First-principles data

We ran r2SCAN on C substituting for B in Ga2BAs2Sb (space group Cm) (1 in 5) and found that its substitution energy is 2.85 eV.

We ran PBEsol on a (100) thin film of Ca1 In1 N1 (thickness ≈ 11 Å, indices referred to the ordered cell, Hg substituted for the outermost In) and found that its density of states within about 0.2 eV of the Fermi level is 0.466 states/eV per atom.

When Sn_Si in Al1 Co2 Si2 (space group P-3m1, #164) (1/18 substitution) is calculated with PBEsol, the density of states within about 0.4 eV of the Fermi level is 0.342 states/eV per atom.

We ran r²SCAN+D3(BJ)-ATM on Cd_In (site 2 of 4) in Hg1 In4 P4 S1 (space group R3m, #160) (1/16 substitution) and found that its substitution energy is 1.27 eV.

When W_Nb in C1 N2 Nb1 Ta2 (space group P3m1, #156) (1/4 substitution) is calculated with HISS, the density of states within about 0.4 eV of the Fermi level is 0.300 states/eV per atom.

When V_Al[0] in Al1 Ir2 Sb1 Ta2 (space group Fdd2, #43) (periodic cell with 24 atoms) is calculated with r2SCAN, the mean outward shift of the defect site's first shell of neighbours is 0.046 Å and the largest shift of a host atom is 0.052 Å.

When Ga2AlAs3 (space group R3) is calculated with HSE06, the calculated widest gap near the Fermi level is 1.474 eV and the calculated gap between filled and empty levels is 1.474 eV.

We ran WC on Zr4AuN3 (space group P63/mmc) and found that its density of states within about 0.4 eV of the Fermi level is 0.430 states/eV per atom.

We ran PBEsol+SOC on B4 U1 W1 (space group Cmmm, #65) (remark: doubtful) and found that its density of states within about 0.4 eV of the Fermi level is 0.795 states/eV per atom, its largest spin moment on one atom is 0.278 μB and its largest orbital moment on one atom, in size is 0.376 μB.

When In1 Ni5 P1 (space group P4/mmm, #123) is calculated with PBEsol, the density of states within about 0.4 eV of the Fermi level is 0.420 states/eV per atom.

When Ag1 Pd4 Sn1 (space group F-43m, #216) is calculated with GAM, the formation energy is -0.17 eV per atom.

We ran HSE12 on Al1 Mg1 Ni1 Ru1(110) surface (space group F-43m, #216) (4.2 Å thick) and found that its density of states within about 0.2 eV of the Fermi level is 0.425 states/eV per atom.